Simulation summary

We ran r²SCAN on ScMg₄Ag₅ in P4/mmm and found that its average Bader charge of Sc is 1.55 e, its average Bader charge of Mg is 1.55 e and its average Bader charge of Ag is -1.55 e.
We ran r²SCAN on Pd8GaSn2 in Immm and found that its average Bader charge of Pd is -0.29 e, its average Bader charge of Ga is 0.66 e and its average Bader charge of Sn is 0.81 e.
When thio-LISICON Li₄GeS₄ is calculated with r²SCAN, the average Bader charge of Li is 0.89 e, the average Bader charge of Ge is 1.45 e and the average Bader charge of S is -1.25 e.
When SrSeF6 in Fm-3m is calculated with r²SCAN, the average Bader charge of Sr is 1.77 e, the average Bader charge of Se is 2.41 e and the average Bader charge of F is -0.70 e.
We ran r²SCAN on Ir₂TiGe in I4/mmm and found that its average Bader charge of Ir is -0.94 e, its average Bader charge of Ti is 1.56 e and its average Bader charge of Ge is 0.33 e.
When SrPd₆Ga₁₂ in R3̄m is calculated with r²SCAN, the average Bader charge of Sr is 1.41 e, the average Bader charge of Pd is -0.75 e and the average Bader charge of Ga is 0.26 e.
When Ca2AgGaF8 in Cmmm is calculated with r²SCAN, the average Bader charge of Ag is 0.77 e, the average Bader charge of Ca is 1.70 e, the average Bader charge of Ga is 2.21 e and the average Bader charge of F is -0.80 e.
When C9H12N8 in P-1 is calculated with r²SCAN+rVV10, the average Bader charge of C is 0.89 e, the average Bader charge of H is 0.25 e and the average Bader charge of N is -1.37 e.
When HfNi₆Ge₄ in P6̄m2 is calculated with r²SCAN, the average Bader charge of Hf is 1.71 e, the average Bader charge of Ni is -0.18 e and the average Bader charge of Ge is -0.15 e.
When ordered Mg₀.₁₂₅Zn₀.₈₇₅O in Cm is calculated with r²SCAN, the average Bader charge of Mg is 1.74 e, the average Bader charge of Zn is 1.28 e and the average Bader charge of O is -1.34 e.
We ran r²SCAN+rVV10 on Y₂GaSb in Cmcm and found that its average Bader charge of Y is 1.65 e, its average Bader charge of Ga is -1.50 e and its average Bader charge of Sb is -1.80 e.
When NaSrInBr₄ in Imma is calculated with r²SCAN+rVV10, the average Bader charge of Na is 0.87 e, the average Bader charge of Sr is 1.61 e, the average Bader charge of In is 0.72 e and the average Bader charge of Br is -0.80 e.
We ran r²SCAN on Rb₃RhO₃ in Cmcm and found that its average Bader charge of Rb is 0.82 e, its average Bader charge of Rh is 0.84 e and its average Bader charge of O is -1.10 e.
When SrAu₅Sn₂ in Immm is calculated with r²SCAN, the average Bader charge of Sr is 1.49 e, the average Bader charge of Au is -0.55 e and the average Bader charge of Sn is 0.63 e.
When CaCoN₃ in C2/m is calculated with r²SCAN, the average Bader charge of Ca is 1.53 e, the average Bader charge of Co is 0.77 e and the average Bader charge of N is -0.77 e.
When Sr₃In₂Ge₂ in Immm is calculated with r²SCAN, the average Bader charge of Sr is 1.35 e, the average Bader charge of In is -0.55 e and the average Bader charge of Ge is -1.47 e.
When Tl₂SbCl₃F₂ in P1̄ is calculated with r²SCAN+rVV10, the average Bader charge of Tl is 0.80 e, the average Bader charge of Sb is 1.94 e, the average Bader charge of Cl is -0.68 e and the average Bader charge of F is -0.76 e.
We ran r²SCAN on Ba₂(O₂)F₂ in C2/m and found that its average Bader charge of Ba is 1.66 e, its average Bader charge of O is -0.80 e and its average Bader charge of F is -0.86 e.
We ran r²SCAN+rVV10 on Ca₄Au₂Bi₅ in P2/m and found that its average Bader charge of Ca is 1.38 e, its average Bader charge of Au is -1.03 e and its average Bader charge of Bi is -0.69 e.
We ran r²SCAN+rVV10 on GaGeI in Cmcm and found that its average Bader charge of Ga is 0.59 e, its average Bader charge of Ge is -0.18 e and its average Bader charge of I is -0.40 e.
When MnGe5Cl12 in C2/m is calculated with r²SCAN+U+rVV10, the average Bader charge of Mn is 1.45 e, the average Bader charge of Ge is 1.17 e and the average Bader charge of Cl is -0.61 e.
We ran r²SCAN+rVV10 on C₁₀H₁₂Br₇Mo₃S₈ in P1̄ and found that its average Bader charge of Mo is 0.95 e, its average Bader charge of C is -0.25 e, its average Bader charge of H is 0.08 e, its average Bader charge of S is 0.30 e and its average Bader charge of Br is -0.52 e.
We ran r²SCAN on Nb6V3Ni3C2 in Imm2 and found that its average Bader charge of Nb is 0.98 e, its average Bader charge of V is 0.38 e, its average Bader charge of Ni is -1.04 e and its average Bader charge of C is -1.95 e.
We ran r²SCAN on ordered PdIn₀.₅Al₀.₅ in P2₁ and found that its average Bader charge of Pd is -1.10 e, its average Bader charge of In is 0.58 e and its average Bader charge of Al is 1.62 e.